{"compound": "Ta5MoIr6", "space_group": "Pm", "method": "MACE-MPA-0 (machine-learned potential)", "GH [GPa]": 98.41, "Young's modulus (Voigt–Reuss–Hill average) [GPa]": 264.0, "Γ-point frequency of the computational cell's topmost phonon branch [1/cm]": 174.7, "energy relative to the composition-weighted average of MoIr and TaIr in their Pmma forms [meV atom⁻¹]": 3.457, "ν_VRH": 0.342, "isotropic aggregate VP [km/s]": 4.676}
{"compound": "TiPt3S3Te4Se", "space_group": "Cm", "method": "r2SCAN+D3(BJ)", "V/N [Å³ per atom]": 22.9}
{"compound": "CsGaP", "space_group": "Immm", "method": "BEEF-vdW", "mean density of states in a window of roughly ±0.4 eV centred on EF [states/eV per atom]": 0.214}
{"compound": "NbRuAu", "space_group": "Cmcm", "system": "(100) face, 7.6 Å thick film", "method": "GGA-PBEsol", "mean density of states in a window of roughly ±0.2 eV centred on EF [states/eV per atom]": 0.921}
{"compound": "Zr5GaSn3", "space_group": "P63/mcm", "system": "Hf_Zr (8-fold site), 1 of 20 replaced", "method": "HSEsol", "mean density of states in a window of roughly ±0.4 eV centred on EF [states/eV per atom]": 0.487}
{"compound": "Ge5Te6", "space_group": "C2/m", "system": "(110) face, 17.5 Å thick film", "method": "r²SCAN", "mean distance to the closest neighbouring atom [angstrom]": 2.718, "slab thickness between the outermost nuclei [angstrom]": 17.55, "minimum nearest-neighbour distance [angstrom]": 2.584}
{"compound": "CaAl2B2O7", "space_group": "R-3c", "method": "BEEF-vdW", "remark": "doubtful", "hole effective mass (harmonic mean over directions) [m0]": 4.619}
{"compound": "Sn2GeTeSe3", "space_group": "Cm", "method": "HSE", "formation energy from the elements [eV per atom]": -0.22}